Simulation summary

Calculations on a Mn adatom on Pt(111) with r2SCAN+rVV10 (remark: the program warned about an electronic state) yield an energy in the hcp hollow less that in the fcc hollow of -0.017 eV.